Computed values

rSCAN predicts that orthorhombic ferric orthophosphate (FePO4) (Cmcm) (antiferromagnetic order between adjacent (001) planes) (remark: doubtful: it includes the strain energy of another functional's geometry) has an energy relative to the ferromagnetic start of -39.26 meV per Fe atom.
DFT-r2SCAN predicts that orthorhombic SnFeGe (Ima2) (without spin polarization) (remark: doubtful: it includes the strain energy of another functional's geometry) has an energy relative to the ferromagnetic start of 506.1 meV per Fe atom.
DFT-r2SCAN predicts that monoclinic CaFeSi2O6 (C2/c) (antiferromagnetic order between adjacent (001) planes) (remark: doubtful: it includes the strain energy of another functional's geometry) has an energy relative to the ferromagnetic start of 0.20 meV per Fe atom.
DFT-PBE gives tetragonal Na2FeCdAs2 (P-4m2) (antiferromagnetic order between adjacent (110) planes) (remark: doubtful: it includes the strain energy of another functional's geometry) an energy relative to the ferromagnetic start of -55.43 meV per Fe atom.
vdW-DF2 predicts that L12 Fe3Ga (without spin polarization) (remark: doubtful: it includes the strain energy of another functional's geometry) has an energy relative to the ferromagnetic start of 666.7 meV per Fe atom.
DFT-PBEsol predicts that hexagonal Zr2Fe3Ge (P63/mmc) (without spin polarization) (remark: doubtful: it includes the strain energy of another functional's geometry) has an energy relative to the ferromagnetic start of 196.9 meV per Fe atom.
DFT (LDA) gives hexagonal SnFe3Ge2 (P-6m2) (without spin polarization) (remark: doubtful: it includes the strain energy of another functional's geometry) an energy relative to the ferromagnetic start of 271.1 meV per Fe atom.
DFT (LDA) predicts that ScBiFe2O6 (R3) (no spin) (remark: doubtful) has an energy relative to the ferromagnetic start of 86.64 meV per Fe atom.
DFT-PBEsol predicts that tetragonal Li2FeTe2 (P-4m2) (without spin polarization) (remark: doubtful: it includes the strain energy of another functional's geometry) has an energy relative to the ferromagnetic start of 847.8 meV per Fe atom.
LAK gives TlFeO3 (R-3c) (spins alternating (0001) planes) (remark: doubtful: it includes the strain energy of another functional's geometry) an energy relative to the ferromagnetic start of -453.2 meV per Fe atom.
DFT-PBE gives ferberite (ferrous tungstate) (without spin polarization) an energy relative to the ferromagnetic start of 714.9 meV per Fe atom.
PBE+U predicts that rhombohedral InFeO3 (R3c) (without spin polarization) (remark: doubtful: it includes the strain energy of another functional's geometry) has an energy relative to the ferromagnetic start of 1487 meV per Fe atom.
DFT-r2SCAN gives siderite (iron(II) carbonate) (antiferromagnetic order between adjacent (10-10) planes) (remark: doubtful: it includes the strain energy of another functional's geometry) an energy relative to the ferromagnetic start of -223.4 meV per Fe atom.
DFT-r2SCAN gives rhombohedral bismuth iron oxide (BiFeO3) (R3c) (without spin polarization) (remark: doubtful: it includes the strain energy of another functional's geometry) an energy relative to the ferromagnetic start of 949.4 meV per Fe atom.
DFT-PBE predicts that Fe2PtPd (Pmm2) (no spin) (remark: doubtful: it includes the strain energy of another functional's geometry) has an energy relative to the ferromagnetic start of 660.8 meV per Fe atom.
DFT-PBE gives orthorhombic LiFeNbO4 (Imma) (without spin polarization) (remark: doubtful) an energy relative to the ferromagnetic start of 363.9 meV per Fe atom.